Computed values

At the HSE06 at r²SCAN's lattice level, the (N_O–C_Si) defect complex in α-quartz SiO₂ (space group No. 154) (charge -1, C1 symmetry, local vibrational mode: the 3rd highest of 4, in a phonon gap) (remark: its lab check passed, but had no case like this; the structure may be metastable in r2SCAN) shows a ν_harm of 991 cm-1.

According to rev-vdW-DF2, the band of the bend of SiH bonded to Ge and two Si (2 modes per cell) at the reacting site after the step SiH2Cl2(g) → SiH2Cl* + Cl* (at two bonded surface atoms (bare Ge and bare Ge)) on (110)-oriented silicon with hydrogen surface termination outside the reaction site (1.3 nm² surface cell) (remark: the product may have lower forms) has an ω_harm (intensity-weighted mean) of 600 cm-1.

According to rev-vdW-DF2, the band of the skeletal bend at CH bonded to two C and Hf (mixed with the skeletal bend at Hf bonded to five C and three N; bend of CH bonded to two C and Hf; the higher in wavenumber of 2 such; 2 modes per cell) at the reacting site after the step N-H* + HfCp(NMe2)3 → N-Hf(C5H5)(NMe2)2* + HNMe2 on β-Si₃N₄(0001) functionalized with NH₂ at 6.0/nm² and NH at 6.0/nm² (1.5 nm² surface cell) (remark: such values missed their lab check in r2SCAN+rVV10; the product may have lower forms) has an ω_harm (intensity-weighted mean) of 834 cm-1.

According to r²SCAN+rVV10, a gain peak (mostly the symmetric C-H stretch of CH3 bonded to Si) in the infrared difference spectrum (after less before, reacting groups only, field normal to the surface, 20 cm-1 line width) of the step O-H* + SiMe3(NMe2) → O-SiMe3* + HNMe2 on amorphous Al₂O₃ surface model (OH coverage = 7.2 nm⁻²) (1.1 nm² surface cell) (remark: such values missed their lab check in r2SCAN+rVV10; one small patch, and a learned potential made the glass; the product may have lower forms) has a ν̃_harm of 3007 cm-1.

At the rev-vdW-DF2 level, the band of the O-H stretch of OH bonded to Hf (one mode per cell) at the reacting site before the step OH* + CF3COOH → O2CCF3* + H2O on hydroxylated (-111) face of monoclinic-phase HfO₂ with singly coordinated OH at 2.3 nm⁻² and bridging OH at 2.3 nm⁻² (1.3 nm² surface cell) (remark: such values missed their lab check in r2SCAN+rVV10) shows a ν̃_harm of 3684 cm-1.